Calculated properties

binary-encounter-Bethe (BEB) theory on G0W0 levels//ωB97X-D3(BJ) predicts that gaseous Si(OH)2(OEt)2 (name: diethoxydihydroxysilane) (remark: not checked against measurements) has a Maxwellian electron-impact ionization rate coefficient at T_e = 2 eV of 2.6e-16 m³/s, a Maxwellian electron-impact ionization rate coefficient at T_e = 3 eV of 2.7e-15 m³/s, a Maxwellian electron-impact ionization rate coefficient at T_e = 5 eV of 2.2e-14 m³/s and a Maxwellian electron-impact ionization rate coefficient at T_e = 10 eV of 1.3e-13 m³/s.
binary-encounter-Bethe (BEB) theory on G0W0 levels//ωB97X-D3(BJ) gives gaseous NiCl2(NH3) (name: amminedichloronickel) (remark: not checked against measurements) a Maxwellian electron-impact ionization rate coefficient at T_e = 2 eV of 3e-16 m³/s, a Maxwellian electron-impact ionization rate coefficient at T_e = 3 eV of 2.6e-15 m³/s, a Maxwellian electron-impact ionization rate coefficient at T_e = 5 eV of 1.7e-14 m³/s and a Maxwellian electron-impact ionization rate coefficient at T_e = 10 eV of 9e-14 m³/s.
binary-encounter-Bethe (BEB) theory on G0W0 levels//ωB97X-D3(BJ) gives gaseous SbHMe2 (name: hydridodimethylantimony) (remark: not checked against measurements) a Maxwellian electron-impact ionization rate coefficient at T_e = 2 eV of 5.2e-16 m³/s, a Maxwellian electron-impact ionization rate coefficient at T_e = 3 eV of 3.7e-15 m³/s, a Maxwellian electron-impact ionization rate coefficient at T_e = 5 eV of 2.1e-14 m³/s and a Maxwellian electron-impact ionization rate coefficient at T_e = 10 eV of 9.7e-14 m³/s.
binary-encounter-Bethe (BEB) theory on Hartree-Fock orbitals with an ωB97M-V threshold predicts that gaseous Ni(OH)(hfac) (name: (hexafluoroacetylacetonato)(hydroxo)nickel) (remark: not checked against measurements; its ionization threshold is unsure) has a Maxwellian electron-impact ionization rate coefficient at T_e = 2 eV of 1.4e-16 m³/s, a Maxwellian electron-impact ionization rate coefficient at T_e = 3 eV of 1.3e-15 m³/s, a Maxwellian electron-impact ionization rate coefficient at T_e = 5 eV of 1.1e-14 m³/s and a Maxwellian electron-impact ionization rate coefficient at T_e = 10 eV of 7.7e-14 m³/s.
binary-encounter-Bethe (BEB) theory on G0W0 levels//ωB97X-D3(BJ) gives gaseous TiCl3(OCH2CF3) (name: trichloro(2,2,2-trifluoroethoxo)titanium) (remark: not checked against measurements) a Maxwellian electron-impact ionization rate coefficient at T_e = 2 eV of 2.5e-16 m³/s, a Maxwellian electron-impact ionization rate coefficient at T_e = 3 eV of 2.8e-15 m³/s, a Maxwellian electron-impact ionization rate coefficient at T_e = 5 eV of 2.2e-14 m³/s and a Maxwellian electron-impact ionization rate coefficient at T_e = 10 eV of 1.3e-13 m³/s.
binary-encounter-Bethe (BEB) theory on G0W0 levels//ωB97X-D3(BJ) gives gaseous SiH3(NH2) (name: aminosilane) (remark: not checked against measurements) a Maxwellian electron-impact ionization rate coefficient at T_e = 2 eV of 1.5e-16 m³/s, a Maxwellian electron-impact ionization rate coefficient at T_e = 3 eV of 1.4e-15 m³/s, a Maxwellian electron-impact ionization rate coefficient at T_e = 5 eV of 9.7e-15 m³/s and a Maxwellian electron-impact ionization rate coefficient at T_e = 10 eV of 5.2e-14 m³/s.